At the CCSD(T)//ωB97X-D3(BJ) level, the gas-phase dissociative ionization e⁻ + Et2O → CH3CH2OCH2⁺ + CH3 + 2 e⁻ (parent molecule: diethyl ether) shows a reaction threshold energy from thermochemistry at 0 K of 10.43 eV. According to RPBE, the asymmetric 40.5° grain boundary (5 -14 3)/(-5 -13 6) (Σ23) in CsCl-type OsAl (remark: not checked against measurements; a lower structure may exist) has an excess energy of the grain boundary per unit area of 1.43 J m⁻². According to PBE0-D3(BJ)//ωB97X-D3(BJ), the gas-phase dissociative ionization e⁻ + WFCl2 → WFCl + Cl⁺ + 2 e⁻ (remark: not checked against measurements; includes a large, rough spin-orbit shift; a ground state's spin is unsure) has a reaction threshold energy from thermochemistry at 0 K of 17.45 eV. At the r2SCAN level, an O atom (bonded to 2 In, 1 Ga and 1 Zn; 2.74 Å from the defect) at an O vacancy (charge +2; the missing O was bonded to 1 In, 1 Ga and 1 Zn; nearest metals In at 2.2 Å, Zn at 2.7 Å, Ga at 2.8 Å, Zn at 3.0 Å and Zn at 3.2 Å) in low-density non-crystalline InGaZnO4 (mass density 5.24 g/cm³) (remark: not checked against measurements; a learned potential made the glass; without the cell's charged background, about 0.2 eV higher per unit of positive charge; with the core hole its sign may differ) shows an initial-state ΔBE(O 1s) vs. the O mean in the defect-free film of 0.35 eV and an O 1s BE shift (initial state only, same atom, defective minus pristine) of 0.25 eV.